First-principles data

Calculations on the (010) surface of SrCa3Zn (space group Cm) (4.1 Å film) with r2SCAN yield a surface energy of 0.53 J/m2.
With MACE-MPA-0 (machine-learned potential), we obtain for lutetium incorporated on the scandium sublattice in intermetallic ScVFe4 (space group F-43m, cubic) (1 in 4) a substitution energy of 0.44 eV.
With PBEsol, we obtain for AsIn3P2(100) surface (space group Pmn2_1, orthorhombic) (4.2 Å film) an ionization energy of 5.31 eV.
Calculations on palladium incorporated on the platinum sublattice (next to 2 Co, 4 Fe, 2 Ni and 4 Pt) in intermetallic Fe4Co2Pt5Ni5 (space group Amm2, orthorhombic) (1 in 10) with vdW-DF2 yield a density of states within about 0.4 eV of the Fermi level of 0.952 states/eV per atom, a spin polarisation near the Fermi level of -50.85 %, a net spin moment of the cell of 38.83 μB and a largest spin moment on one atom of 2.868 μB.
With SG4, we obtain for HfTaN (space group P4/nmm) a density of states within about 0.4 eV of the Fermi level of 0.465 states/eV per atom.
Calculations on lithium incorporated on the zinc sublattice in intermetallic Mg5ZnGa2 (space group P6_3/mmc, hexagonal) (1 in 6) with N12 yield a density of states within about 0.4 eV of the Fermi level of 0.298 states/eV per atom.
With PBEsol, we obtain for Be25As2Te27 (space group Imm2) (middle pair) (remark: doubtful) an interaction energy of the pair (negative for attraction) of -0.179 eV.
Calculations on a free-standing 2D crystal of InGa3Se4 (indium gallium selenide) (space group P2/m, monoclinic) (1 layer) with r2SCAN-L yield a mean electron effective mass of 0.18 m_e.
Calculations on a neutral lanthanum self-interstitial in La2Pt3AuSi4 (lanthanum platinum gold silicide) (space group P-4m2, tetragonal) (30-atom cell) with vdW-DF3-opt1 yield a density of states within about 0.4 eV of the Fermi level of 0.372 states/eV per atom.
Calculations on Zr substituting for Bi in BiGaO3 (space group Pcca) (1 in 8) with PBEsol yield a substitution energy of -4.07 eV.
With PBEsol, we obtain for As2GaIn4P3(100) surface (space group Imm2, orthorhombic) (4.1 Å film) an electron affinity of 3.72 eV.
Calculations on intermetallic TiAuAl(11-20) surface (space group P6_3/mmc, hexagonal) (8.8 Å film) with HSE06 yield a density of states within about 0.2 eV of the Fermi level of 0.725 states/eV per atom.
Calculations on ZnHfO3 (zinc hafnium oxide) (space group R-3, rhombohedral) with PBEsol yield a calculated band gap of 3.91 eV.
Calculations on the (100) surface of KCdAs (potassium cadmium arsenide) (space group P4/nmm, tetragonal) (9.0 Å film) with HSE06 yield an electron affinity of 2.62 eV.
With r2SCAN, we obtain for a neutral tungsten vacancy (site 2 of 2) in W2Mo3AlN6 (tungsten molybdenum aluminum nitride) (space group P3m1, trigonal) (48-atom cell) a density of states within about 0.4 eV of the Fermi level of 0.497 states/eV per atom.
Calculations on the (10-10) surface of WTiC2 (tungsten titanium carbide) (space group P31m, trigonal) (14.8 Å film) with HSE06 yield a density of states within about 0.2 eV of the Fermi level of 0.261 states/eV per atom.
Calculations on neutral antisite yttrium on the scandium sublattice in Y3Sc2InN6 (yttrium scandium indium nitride) (space group P-3m1, trigonal) (36-atom cell, from the pure elements) with SevenNet-0 (machine-learned potential) yield a formation energy of 0.41 eV.
With HSE06, we obtain for ZrNbO4 (zirconium niobium oxide) (space group C2/m, monoclinic) a calculated widest gap near the Fermi level of 2.810 eV and a calculated gap between filled and empty levels of 1.118 eV.
Calculations on chlorine incorporated on the sulfur sublattice (site 2 of 4) in a sheet of Hf4S8Te2Zr (1 in 24) with r2SCAN yield a calculated widest gap near the Fermi level of 0.360 eV and a calculated gap between filled and empty levels of 0.000 eV.
Calculations on fcc iridium with MS-PBEl yield a density of states within about 0.4 eV of the Fermi level of 0.918 states/eV per atom.
With r2SCAN, we obtain for intermetallic Mn8Co (space group I4/mmm, tetragonal) (remark: not the ground state; doubtful) a volume of 10.4 Å³/atom.
With HSE06, we obtain for the (001) surface of PdSbF6 (space group Fm-3m) (12.5 Å film) (remark: doubtful: it includes the strain energy of another functional's geometry) a surface energy of -0.13 J/m2.
With r2SCAN+SOC, we obtain for Al substituting for As in BaTaRuAs2 (space group I-4m2) (1 in 10) (remark: doubtful: it includes the strain energy of another functional's geometry) a substitution energy of 1.87 eV.
Calculations on Se substituting for Te in Sc3As2Te (space group P63/mmc) (1 in 8) with LDA yield a density of states within about 0.4 eV of the Fermi level of 0.309 states/eV per atom.
Calculations on intermetallic Hf4MoIr3 (space group Fmmm, orthorhombic) with r2SCAN (remark: doubtful: the k-mesh, or the interpolation on it, may be too coarse) yield a lattice constant a of 6.592 Å and a lattice constant b of 6.552 Å.
With r2SCAN, we obtain for antimony incorporated on the phosphorus sublattice (8-fold site) in La2ScRh4P3 (lanthanum scandium rhodium phosphide) (space group P-4m2, tetragonal) (1 in 12) a substitution energy of 0.49 eV.
Calculations on Sc4Ti4SiGe3 (space group I4mm) with MS-PBEl (remark: doubtful: it includes the strain energy of another functional's geometry) yield an energy of mixing from ScTiSi and ScTiGe in the P4/nmm structure of 0.116 meV/atom.
Calculations on intermetallic SrCaAg(001) surface (space group C2/m, monoclinic) (14.5 Å film) with HSE06 yield a density of states within about 0.2 eV of the Fermi level of 0.696 states/eV per atom.
Calculations on a neutral germanium vacancy (next to 2 Co, 2 Ge, 2 Ni and 5 Si) in Co2Ge5Ni2Si3 (space group Cm, monoclinic) (36-atom cell, from the pure elements) with BEEF-vdW (remark: doubtful: it includes the strain energy of another functional's geometry) yield a formation energy of 1.17 eV.
With PBEsol, we obtain for the (010) surface of MgCdHgS3 (magnesium cadmium mercury sulfide) (space group Imm2, orthorhombic) (4.1 Å film) an ionization energy of 5.91 eV.
With optB88-vdW, we obtain for intermetallic TiTaMoRh(110) surface (space group F-43m, cubic) (6.6 Å film) a density of states within about 0.2 eV of the Fermi level of 0.955 states/eV per atom.
With MS1, we obtain for Sc substituting for Hf in Hf2Si (space group I4/mcm) (1 in 16) (remark: doubtful: it includes the strain energy of another functional's geometry) a substitution energy of 0.42 eV.